First-principles data

- (Sr, Zr)-codoped w-GaN with Sr on 25% and Zr on 25% of cation sites, fully relaxed, single Ga$_{24}$Sr$_{12}$Zr$_{12}$N$_{48}$ SQS: r2SCAN+rVV10 mean Ga charge state from Bader partitioning, positive for electron loss 1.60 e, mean Sr charge state from Bader partitioning, positive for electron loss 1.45 e, mean Zr charge state from Bader partitioning, positive for electron loss 2.24 e, mean N charge state from Bader partitioning, positive for electron loss -1.72 e
- wurtzite GaN doped with 16.7% Lu on the cation sites, fully relaxed, single Ga$_{40}$Lu$_8$N$_{48}$ SQS: r2SCAN+rVV10 mean Ga charge state from Bader partitioning, positive for electron loss 1.65 e, mean Lu charge state from Bader partitioning, positive for electron loss 1.96 e, mean N charge state from Bader partitioning, positive for electron loss -1.70 e
- wurtzite GaN with La on 8.33% of the cation sites, stress-free, one quasi-random Ga44La4N48 cell: r2SCAN+rVV10 mean Ga charge state from Bader partitioning, positive for electron loss 1.65 e, mean La charge state from Bader partitioning, positive for electron loss 1.85 e, mean N charge state from Bader partitioning, positive for electron loss -1.66 e
- zinc blende GaN with Be on 2.08% of the cation sites and O on 2.08% of the anion sites, stress-free, one quasi-random Ga47BeN47O cell: r2SCAN+rVV10 mean Ga charge state from Bader partitioning, positive for electron loss 1.66 e, mean Be charge state from Bader partitioning, positive for electron loss 1.74 e, mean N charge state from Bader partitioning, positive for electron loss -1.67 e, mean O charge state from Bader partitioning, positive for electron loss -1.36 e
- GaN in the NaCl (B1) structure containing 33.3% lutetium on the metal sites, fully relaxed, single Ga$_{32}$Lu$_{16}$N$_{48}$ SQS: r2SCAN+rVV10 mean Ga charge state from Bader partitioning, positive for electron loss 1.64 e, mean Lu charge state from Bader partitioning, positive for electron loss 1.99 e, mean N charge state from Bader partitioning, positive for electron loss -1.76 e
- Ga$_{0.75}$Sc$_{0.25}$N:Al (16.7 cat%), layered hexagonal structure with the layers fixed flat, fully relaxed, single Ga$_{28}$Sc$_{12}$Al$_8$N$_{48}$ SQS: r2SCAN+rVV10 mean Ga charge state from Bader partitioning, positive for electron loss 1.68 e, mean Al charge state from Bader partitioning, positive for electron loss 2.51 e, mean Sc charge state from Bader partitioning, positive for electron loss 1.90 e, mean N charge state from Bader partitioning, positive for electron loss -1.87 e
- amorphous Ga-Zn oxide (Ga:Zn = 2:1): r2SCAN (remark: a learned potential made the glass) mean Bader partial charge of gallium 1.96 e, mean Bader partial charge of zinc 1.33 e, mean Bader partial charge of oxygen -1.31 e
- zinc blende GaN with Hf on 6.25% of the cation sites and compensating vacancies on 2.08% of the cation sites, stress-free, one quasi-random Ga44Hf3N48 cell: r2SCAN+rVV10 mean Ga charge state from Bader partitioning, positive for electron loss 1.65 e, mean Hf charge state from Bader partitioning, positive for electron loss 2.32 e, mean N charge state from Bader partitioning, positive for electron loss -1.66 e
- zinc and niobium co-doped GaN, rocksalt phase, at 25% and 12.5% of the cation sites, respectively, fully relaxed, single Ga$_{30}$Zn$_{12}$Nb$_6$N$_{48}$ SQS: r2SCAN+rVV10 mean Ga charge state from Bader partitioning, positive for electron loss 1.73 e, mean Nb charge state from Bader partitioning, positive for electron loss 2.46 e, mean Zn charge state from Bader partitioning, positive for electron loss 1.20 e, mean N charge state from Bader partitioning, positive for electron loss -1.69 e
- gallium–scandium co-doped tetragonal ZrO$_2$ (P42/nmc), on 6.25% and 6.25% of cation sites respectively, with 3.12% of O sites vacant as compensation, fully relaxed, single Zr$_{28}$Ga$_2$Sc$_2$O$_{62}$ SQS: r2SCAN+rVV10 mean Ga charge state from Bader partitioning, positive for electron loss 1.98 e, mean Zr charge state from Bader partitioning, positive for electron loss 2.69 e, mean Sc charge state from Bader partitioning, positive for electron loss 2.13 e, mean O charge state from Bader partitioning, positive for electron loss -1.35 e
- GaN:Sc (25 cat%), layered hexagonal structure with the layers fixed flat, +1% biaxial strain relative to the wurtzite phase's (0001) plane, one Ga$_{36}$Sc$_{12}$N$_{48}$ SQS cell: r2SCAN+rVV10 mean Ga charge state from Bader partitioning, positive for electron loss 1.69 e, mean Sc charge state from Bader partitioning, positive for electron loss 1.88 e, mean N charge state from Bader partitioning, positive for electron loss -1.74 e
- wurtzite GaN with Zn on 4.17% of the cation sites and Ta on 2.08% of the cation sites, stress-free, one quasi-random Ga45Zn2TaN48 cell: r2SCAN+rVV10 mean Ga charge state from Bader partitioning, positive for electron loss 1.67 e, mean Zn charge state from Bader partitioning, positive for electron loss 1.12 e, mean Ta charge state from Bader partitioning, positive for electron loss 2.52 e, mean N charge state from Bader partitioning, positive for electron loss -1.66 e
- (Zn, Si)-codoped w-GaN with Zn on 8.33% and Si on 8.33% of cation sites, (0001) film, -2% epitaxial strain, one Ga$_{40}$Zn$_4$Si$_4$N$_{48}$ SQS supercell: r2SCAN+rVV10 mean Ga charge state from Bader partitioning, positive for electron loss 1.68 e, mean Zn charge state from Bader partitioning, positive for electron loss 1.12 e, mean Si charge state from Bader partitioning, positive for electron loss 3.15 e, mean N charge state from Bader partitioning, positive for electron loss -1.75 e
- polar orthorhombic (Pca21) ZrO2 with Ga on 6.25% of the cation sites and F on 3.12% of the anion sites, stress-free, one quasi-random Zr30Ga2O62F2 cell: r2SCAN+rVV10 mean Ga charge state from Bader partitioning, positive for electron loss 2.01 e, mean Zr charge state from Bader partitioning, positive for electron loss 2.69 e, mean O charge state from Bader partitioning, positive for electron loss -1.34 e, mean F charge state from Bader partitioning, positive for electron loss -0.80 e
- B3-type GaN with B at 25% cation-site occupancy, fully relaxed, single Ga$_{36}$B$_{12}$N$_{48}$ SQS: r2SCAN+rVV10 mean Ga charge state from Bader partitioning, positive for electron loss 1.65 e, mean B charge state from Bader partitioning, positive for electron loss 2.20 e, mean N charge state from Bader partitioning, positive for electron loss -1.78 e
- gallium- and niobium-codoped HfO$_2$, space group Pbcn (No. 60), cation-site fractions 12.5% Ga and 12.5% Nb, fully relaxed, single Hf$_{24}$Ga$_4$Nb$_4$O$_{64}$ SQS: r2SCAN+rVV10 mean Ga charge state from Bader partitioning, positive for electron loss 2.04 e, mean Hf charge state from Bader partitioning, positive for electron loss 2.73 e, mean Nb charge state from Bader partitioning, positive for electron loss 2.90 e, mean O charge state from Bader partitioning, positive for electron loss -1.33 e
- random zinc-blende Ga0.75Al0.25Sb alloy: r2SCAN mean QTAIM (Bader) charge of Ga 0.39 e, mean QTAIM (Bader) charge of Al 1.82 e, mean QTAIM (Bader) charge of Sb -0.75 e
- layered hexagonal GaN co-doped with 12.5 cat% Ca and 12.5 cat% Si, held flat, fully relaxed, single Ga$_{36}$Ca$_6$Si$_6$N$_{48}$ SQS: r2SCAN+rVV10 mean Ga charge state from Bader partitioning, positive for electron loss 1.68 e, mean Si charge state from Bader partitioning, positive for electron loss 3.10 e, mean Ca charge state from Bader partitioning, positive for electron loss 1.43 e, mean N charge state from Bader partitioning, positive for electron loss -1.82 e
- wurtzite GaN with Ca on 16.7% of the cation sites and Ti on 16.7% of the cation sites, stress-free, one quasi-random Ga32Ca8Ti8N48 cell: r2SCAN+rVV10 mean Ga charge state from Bader partitioning, positive for electron loss 1.64 e, mean Ca charge state from Bader partitioning, positive for electron loss 1.45 e, mean Ti charge state from Bader partitioning, positive for electron loss 2.02 e, mean N charge state from Bader partitioning, positive for electron loss -1.67 e
- Ga$_{0.75}$Sc$_{0.25}$N:In (16.7 cat%), layered hexagonal structure with the layers fixed flat, fully relaxed, single Ga$_{28}$Sc$_{12}$In$_8$N$_{48}$ SQS: r2SCAN+rVV10 mean Ga charge state from Bader partitioning, positive for electron loss 1.67 e, mean In charge state from Bader partitioning, positive for electron loss 1.62 e, mean Sc charge state from Bader partitioning, positive for electron loss 1.90 e, mean N charge state from Bader partitioning, positive for electron loss -1.72 e
- wurtzite GaN with Mg on 8.33% of the cation sites and Si on 8.33% of the cation sites, stress-free, one quasi-random Ga40Mg4Si4N48 cell: r2SCAN+rVV10 mean Ga charge state from Bader partitioning, positive for electron loss 1.66 e, mean Mg charge state from Bader partitioning, positive for electron loss 1.70 e, mean Si charge state from Bader partitioning, positive for electron loss 3.13 e, mean N charge state from Bader partitioning, positive for electron loss -1.79 e
- layered hexagonal (held flat) GaN with In on 33.3% of the cation sites, clamped to the wurtzite phase's (0001) plane at 0% biaxial strain, one quasi-random Ga32In16N48 cell: r2SCAN+rVV10 mean Ga charge state from Bader partitioning, positive for electron loss 1.67 e, mean In charge state from Bader partitioning, positive for electron loss 1.63 e, mean N charge state from Bader partitioning, positive for electron loss -1.65 e
- (Ca, Ti)-codoped w-GaN with Ca on 16.7% and Ti on 16.7% of cation sites, (0001) film, 0% epitaxial strain, one Ga$_{32}$Ca$_8$Ti$_8$N$_{48}$ SQS supercell: r2SCAN+rVV10 mean Ga charge state from Bader partitioning, positive for electron loss 1.64 e, mean Ca charge state from Bader partitioning, positive for electron loss 1.45 e, mean Ti charge state from Bader partitioning, positive for electron loss 2.02 e, mean N charge state from Bader partitioning, positive for electron loss -1.67 e
- wurtzite GaN doped with 16.7% In on the cation sites, (0001) film, +3% epitaxial strain, one Ga$_{40}$In$_8$N$_{48}$ SQS supercell: r2SCAN+rVV10 mean Ga charge state from Bader partitioning, positive for electron loss 1.65 e, mean In charge state from Bader partitioning, positive for electron loss 1.57 e, mean N charge state from Bader partitioning, positive for electron loss -1.64 e